r²SCAN gives a (11-20)-oriented hexagonal Hf2CBi surface (P63/mmc, no. 194) (8.5 Å thick layer) (remark: doubtful) a DOS near EF (about ±0.2 eV) of 0.430 states/eV per atom. r²SCAN gives a neutral W monovacancy (site 1 of 3) in rhombohedral ordered W0.875Mo0.125 (R-3m, no. 166) (32-atom simulation cell) a DOS near EF (about ±0.4 eV) of 0.450 states/eV per atom. HSE12 predicts that a C-on-B substitution in monoclinic YRh2NiB (P2/m, no. 10) (on 1 of 6 sublattice sites) has a DOS near EF (about ±0.4 eV) of 0.197 states/eV per atom. r2SCAN+D3(BJ) gives Ge substituting for As (site 2 of 2) in a sheet of As2O3 (1 in 8) (remark: doubtful) a conduction band minimum below the vacuum level of 4.57 eV. SevenNet-l3i5 (machine-learned potential) gives AuNiBi2 (P-3m1) a polycrystalline shear modulus in the Voigt-Reuss-Hill approximation of 19.23 GPa, an E_VRH of 53.42 GPa, a C11 of 100.4 GPa, a C12 of 69.21 GPa, a C13 of 64.64 GPa and a C33 of 127.1 GPa. WC gives a neutral O interstitial defect in orthorhombic ordered In0.875Al0.125P (Fmm2, no. 42) (32-atom host supercell, chemical potentials taken from the elemental phases) (remark: doubtful: it includes the strain energy of another functional's geometry) an E_f of -2.17 eV. r²SCAN gives Mn substituting for Cr in Y2CrMoCSi2 (Cm) (1 in 4) a substitution energy of -0.34 eV. r²SCAN gives a (110)-oriented monoclinic In3Se4 surface (C2/m, no. 12) (3.8 Å thick layer) an average nearest-neighbour interatomic distance of 2.651 angstrom, a slab thickness between the outermost nuclei of 2.856 angstrom and a separation of the closest pair of atoms of 2.610 angstrom. LDA predicts that SrAgVTe3 (P21/m) has a net magnetic moment μ of 0.34 μB per atom. LDA gives a Pb-on-Cu substitution (6-fold site) in rhombohedral CaCu4P2 (R-3m, no. 166) (on 1 of 16 sublattice sites) (remark: doubtful: it includes the strain energy of another functional's geometry) a substitution energy of 2.71 eV. LDA gives a neutral Hf monovacancy (site 3 of 3) in tetragonal Hf3ZrC2N2 (P4mm, no. 99) (32-atom host supercell, chemical potentials taken from the elemental phases) (remark: doubtful: it includes the strain energy of another functional's geometry) an E_f of 5.14 eV. HSE06 gives orthorhombic Cd2Zn3S4Se (Imm2, no. 44) a lattice parameter along the a axis of 3.978 angstrom, a b lattice parameter of 3.995 angstrom, a lattice constant c of 28.54 angstrom, a mass density of 4.601 g/cm^3, an average nearest-neighbour interatomic distance of 2.413 angstrom and a separation of the closest pair of atoms of 2.370 angstrom.